An In atom (bonded to 6 O; 3.15 Å from the defect) at interstitial H (charge +1; as a hydroxyl; nearest metals Ga at 2.4 Å, Zn at 2.5 Å, Zn at 2.7 Å, Zn at 2.8 Å and Ga at 3.0 Å) in amorphous form of InGaZnO$_4$ was studied in LAK on r2SCAN geometries (remark: such values missed their lab check, which had only other elements; a learned potential made the glass), where its quadrupole coupling C_Q of ¹¹⁵In equals -89 MHz.

An In atom (neighbours O at 2.09, 2.11, 2.18, 2.26 and 2.47 Å; H at 1.83 Å; nearest metal In at 3.09 Å; 1.83 Å from the defect) at an O vacancy holding two H (charge 0; as two H on metals; the missing O was bonded to 4 In; nearest metals In at 1.8 Å, In at 2.4 Å, In at 2.5 Å, In at 3.1 Å and In at 3.7 Å) in amorphous form of In$_2$O$_3$ was studied in LAK on r2SCAN geometries (remark: such values missed their lab check, which had only other elements; a learned potential made the glass), where its quadrupole coupling C_Q of ¹¹⁵In equals 268 MHz and its field-gradient asymmetry η equals 0.79.

Within r²SCAN, an In atom (bonded to 4 O and 1 H; to 5 O without the defect; 1.98 Å from the defect) at an O vacancy holding one H (charge -1; as H on metal; the missing O was bonded to 3 In; nearest metals In at 2.1 Å, In at 2.2 Å, In at 2.3 Å, In at 2.6 Å and In at 3.6 Å) in amorphous 10:1:1 indium-gallium-zinc oxide (remark: such values missed their lab check, which had only other elements; a learned potential made the glass; it may ionize in a larger cell; metals trap two of the electrons, and in HSE06 such forms are almost never as stable as charge +1) is found to have a quadrupole coupling C_Q of ¹¹⁵In of 241 MHz and a field-gradient asymmetry η of 0.73.

An In atom (bonded to 6 O; 3.93 Å from the defect) at an O vacancy holding one H (charge +1; as H on metal; the missing O was bonded to 1 In and 2 Ga; nearest metals Ga at 1.9 Å, Ga at 2.0 Å, In at 2.3 Å, In at 3.3 Å and Ga at 3.5 Å) in a-InGaO (In:Ga = 1:2) was studied in r²SCAN (remark: such values missed their lab check, which had only other elements; a learned potential made the glass; the sign means little, as η is near 1), where its quadrupole coupling C_Q of ¹¹⁵In equals -165 MHz and its field-gradient asymmetry η equals 0.91.

Within LAK on r2SCAN geometries, an In atom (bonded to 6 O; to 5 O without the defect; 2.78 Å from the defect) at interstitial H (charge -1; as a hydroxyl; nearest metals Zn at 2.3 Å, In at 2.4 Å, In at 2.7 Å, In at 2.8 Å and In at 3.0 Å) in amorphous 3:1:2 indium-gallium-zinc oxide (remark: such values missed their lab check, which had only other elements; a learned potential made the glass; metals trap two of the electrons, and in HSE06 such forms are almost never as stable as charge +1; includes a lasting rearrangement of the glass) is found to have a quadrupole coupling C_Q of ¹¹⁵In of 263 MHz.

Within LAK on r2SCAN geometries, an In atom (bonded to 5 O and 1 H; to 6 O without the defect; 1.97 Å from the defect) at an O vacancy holding one H (charge +1; as H on metal; the missing O was bonded to 1 In and 2 Ga; nearest metals Ga at 1.8 Å, In at 2.0 Å, Ga at 2.7 Å, Ga at 3.0 Å and In at 3.2 Å) in a-InGaO (In:Ga = 1:1) (remark: such values missed their lab check, which had only other elements; a learned potential made the glass) is found to have a quadrupole coupling C_Q of ¹¹⁵In of 179 MHz.

Within LAK on r2SCAN geometries, an In atom (bonded to 5 O; 3.96 Å from the defect) at an O vacancy (charge 0; the missing O was bonded to 1 In, 2 Ga and 1 Zn; nearest metals Ga at 1.6 Å, In at 1.7 Å, Ga at 2.5 Å, Zn at 2.6 Å and In at 3.8 Å) in amorphous 1:2:1 indium-gallium-zinc oxide (remark: such values missed their lab check, which had only other elements; a learned potential made the glass) is found to have a quadrupole coupling C_Q of ¹¹⁵In of -296 MHz.

An In atom (bonded to 5 O; 3.91 Å from the defect) at an O vacancy (charge 0; the missing O was bonded to 3 Ga; nearest metals Ga at 1.4 Å, Ga at 1.5 Å, Ga at 2.3 Å, Ga at 2.7 Å and Ga at 3.4 Å) in amorphous In-Ga oxide (In:Ga = 1:5) was studied in r²SCAN (remark: such values missed their lab check, which had only other elements; a learned potential made the glass; includes a lasting rearrangement of the glass), where its quadrupole coupling C_Q of ¹¹⁵In equals -307 MHz and its field-gradient asymmetry η equals 0.66.